First-principles data

compound  system  functional  relative weight of the specified vibration in the band [%]
(101) surface of α-cristobalite SiO2 with 4.9 Q³ silanols/nm²  band of the bend of OH bonded to Si (the lower in wavenumber of 2 such; one mode per cell) at the reacting site before the step O-Ru(C5H5)* + H2O → O-Ru(OH)* + CpH (earlier: RuCp2 binds at O-H and loses Cp as CpH), supercell cross-section 1.6 nm²  r2SCAN+rVV10  48